Calculated properties

With r²SCAN, we obtain for MgCaSrP₂ (Cmc2₁) (remark: signs depend on the cell's orientation) a second-order NLO tensor element d33 of -11.5 pm/V, a second-order NLO tensor element d32 of 7.91 pm/V and a second-order NLO tensor element d31 of -5.39 pm/V. Calculations on FeCH3PO3·H2O (P21) with r²SCAN+rVV10 yield a constant-volume specific heat capacity at 298 K of 0.922 J/g·K.